crystal	space group	case	theory	remark	result
Ta5V3N8	Fmm2, No. 42	-	DFT-r2SCAN	-	longest N–neighbour distance in the first coordination sphere 2.209 Å
BaPd2PSb	P4mm	-2% biaxial strain in the (001) plane	MACE-MPA-0 (machine-learned potential)	-	cell volume per atom 23 Å3/atom
ordered W0.25Mo0.75Se0.5Te1.5	P3m1, No. 156	ε_biax = +2.4% in the (0001) plane	rev-vdW-DF2	-	theoretical band gap 0.0 eV
LiMgPt4	P-6, No. 174	-	LAK	doubtful: it includes the strain energy of another functional's geometry	E_form -0.5 eV atom⁻¹